Simulation summary

ZnAl₂SiN₄ [I4̄2m] was studied in hybrid DFT (HSE06), where its computed band gap equals 4.53 eV.
Cr3PtN [Pm-3m] was studied in DFT (r2SCAN) (remark: not the ground state; doubtful), where its electronic density of states near the Fermi level (within about 0.4 eV) equals 1.218 states/eV per atom.